compound  space group  case  method  remark  result
Al1 Pt1 Ru1 Zn1  F-43m  -  HSE  -  lowest ω_opt(Γ) (< 0 if imaginary) 179.7 cm^-1
Ga1 In1 V10  C2/m  -2% biaxial strain parallel to (100)  GGA-PBEsol  -  lowest ω_opt(Γ) (< 0 if imaginary) 88.28 cm^-1
Cu1 S7 Sn1 Y3  P63  +3% biaxial strain parallel to (0001)  HSE12s  -  theoretical min. direct gap 2.971 eV
Cu2 S1 Te1  R3m  -  GGA-PBEsol  -  c44 1.10 GPa
Br2 Cl4 Cs2 Se1  I4/mmm  -  r²SCAN  -  static dielectric constant 6.9
Co1 Mn1 P4  P2/m  -  HSE  -  theoretical band gap 0.00 eV
Be3 Cd1 Se2 Te2  Fmm2  -  GGA-PBEsol  -  static dielectric constant 9.7
Sn2PtS3Se3  Cm  -1% biaxial strain in the (001) plane  r²SCAN  -  theoretical min. direct gap 1.405 eV
Ga2 In1 N3  Imm2  under 2.5 GPa  HSE  -  theoretical band gap 1.97 eV
Cd1 Fr2 H4  I4/mmm  shear strain of +3.6% between the [001] and [110] directions  PET-MAD-S 1.6+D3(BJ) (machine-learned potential)  doubtful: it relaxed to a cell whose proportions differ from the given one's by over 8%  lowest ω_opt(Γ) (< 0 if imaginary) -62.34 cm^-1
Br1 C2 N2 Rb1  C2/m  -2.25% biaxial strain parallel to (001)  DSH  -  theoretical band gap 9.36 eV
Ca4Cd4SiGe3  I4mm  -  BEEF-vdW  doubtful: it includes the strain energy of another functional's geometry  formation enthalpy -0.37 eV atom⁻¹